DFT (r2SCAN) gives Ca4PdN2 (space group Cmcm) a first-order pressure coefficient of the electronic gap of 9.2 meV/GPa, a theoretical V(dE_g/dV) of -0.61 eV, a theoretical change in the smallest direct energy gap per unit volumetric strain of -0.64 eV and a B of 66.1 GPa. DFT (r2SCAN) predicts that NaBaScSi2O7 (space group P21/m) has a rigidity modulus of 47.3 GPa, an elastic modulus (E) of 122 GPa, a ν of 0.29, a volumetric mass density of 3.87 g/cm^3, a B of 94.6 GPa and an elastic anisotropy (universal index) of 1.2. DFT (r2SCAN) predicts that NiPd2B (space group Pmma) has an elastic stiffness constant C44 of 77.0 GPa, an elastic stiffness constant C55 of 25.5 GPa and an elastic stiffness constant C66 of 89.3 GPa. DFT (r2SCAN) gives Sc2Rh2Ga3Ge (space group Cm) a partial DOS of Sc 3d states at EF per eV and Sc atom of 0.74, a partial DOS of Rh 4d states at EF per eV and Rh atom of 0.43, a partial DOS of Ga 4s states at EF per eV and Ga atom of 0.031, a partial DOS of Ga 4p states at EF per eV and Ga atom of 0.31, a partial DOS of Ge 4s states at EF per eV and Ge atom of 0.026 and a partial DOS of Ge 4p states at EF per eV and Ge atom of 0.25.